Co2Pt5Ni3 (C2/m, No. 12) (+1.6% (001) biaxial strain) was studied in optB88-vdW, where its density of states within about 0.2 eV of the Fermi level equals 1.283 states/eV per atom, its spin polarisation near the Fermi level equals -57.94 % and its largest spin moment on one atom equals 1.855 μB. Within PBEsol, CaAuCdGe2 (I-4m2, No. 119) (cell parameters taken from BaAuCdGe2) is found to have a density of states within about 0.2 eV of the Fermi level of 0.249 states/eV per atom. MgLaAgPb2 (I-4m2) was studied in HSE06, where its density of states within about 0.2 eV of the Fermi level equals 0.483 states/eV per atom. V2Fe3Ni4 (C2/m, No. 12) was studied in mBEEF (remark: doubtful), where its density of states within about 0.2 eV of the Fermi level equals 0.694 states/eV per atom, its spin polarisation near the Fermi level equals -25.42 % and its largest spin moment on one atom equals 2.638 μB.